Simulation summary

Formula; Theory; Calculated largest energy gap near the Fermi level [eV]; Calculated electronic gap between occupied and empty levels [eV]; experiment
ordered chalcopyrite ZnSnP2; DFT-HSE06; 1.719; 1.719; band gap = 1.45 eV (298 K)